Calculated properties

We ran r2SCAN+rVV10 with HSE06 band edges on V2O5(001) deposited on CaSc2O4(100) and found that its valence offset (film less substrate) is -1.82 eV and its conduction offset (film less substrate) is -4.18 eV.

We ran r2SCAN with HSE06 band edges on the a-HfO2/Cd3Hf interface (remark: a learned potential made the glass; doubtful) and found that its hole barrier is 4.26 eV.

We ran r2SCAN+rVV10 on F-43m ZnS(110) on P-4m2 HgCdTe2(100) [zincblende (110)] and found that its work of separation is 0.260 J/m², its shortest distance across is 2.64 Å and its interface dipole is 0.410 eV.

We ran r2SCAN+rVV10 with HSE06 band edges on Ba3MgNb2O9(11-20) covered by Ru(0001) (remark: this method failed a lab check: a barrier's change between two metals on one substrate) and found that its electron barrier is 0.581 eV and its hole barrier is 3.68 eV.

When a GaSb(110)/PbBr2(100) junction is calculated with r2SCAN+rVV10, the work of separation is 0.468 J/m², the shortest distance across is 2.49 Å and the interface dipole is -0.510 eV.

When Hf3B4C (R-3m) is calculated with r2SCAN+rVV10, the theoretical band gap is 0.00 eV.

When the a-Al2O3/Nb interface is calculated with r2SCAN (remark: a learned potential made the glass; this method failed a lab check: effective work function on HfO₂), the effective work function is 3.92 eV.

In experiments on Ru on CdS, the Schottky barrier for electrons is 1.28 eV (n-type, in air). We ran r2SCAN with HSE06 band edges on Ru on a CdS(000-1) substrate (remark: this method failed a lab check: a barrier's change between two contacts on one III–V crystal; this method failed a lab check: a barrier's change between two nitrides or other such compounds on Si or Ge) and found that its electron barrier is 0.972 eV and its hole barrier is 1.19 eV.

When Fm-3m RbF(100) on Cmc21 Bi2SiO5(100) is calculated with r2SCAN+rVV10 with HSE06 band edges, the valence offset (film less substrate) is -1.88 eV and the conduction offset (film less substrate) is 2.12 eV.

When TaVCr (Imma) is calculated with r2SCAN, the bulk modulus is 235 GPa.

When Fm-3m CaSe(100) on P212121 BaGeO3(001) is calculated with r2SCAN+rVV10, the work of separation is 0.572 J/m², the shortest distance across is 2.32 Å and the interface dipole is 0.975 eV.

When Sr2BeSi2O7 (P4_2/mnm) is calculated with r2SCAN, the density is 3.87 g/cm³, the energy above competing phases is 29 meV/atom and the cohesive energy is 6.24 eV/atom.